r2SCAN meta-GGA run on γ-Li3PS4 finished: rms vibrational amplitude of lithium along a single axis at T = 298 K = 0.158 Å, rms vibrational amplitude of phosphorus along a single axis at T = 298 K = 0.107 Å, rms vibrational amplitude of sulfur along a single axis at T = 298 K = 0.129 Å
HSE06 + spin-orbit coupling run on SrAs (P-62m), holes finished: Seebeck coefficient S at T = 600 K and doping concentration 1e+18 cm⁻³ = 462 μV/K, Seebeck coefficient S at T = 600 K and doping concentration 1e+19 cm⁻³ = 327 μV/K, Seebeck coefficient S at T = 600 K and doping concentration 1e+20 cm⁻³ = 157 μV/K, Seebeck coefficient S at T = 600 K and doping concentration 1e+21 cm⁻³ = 58 μV/K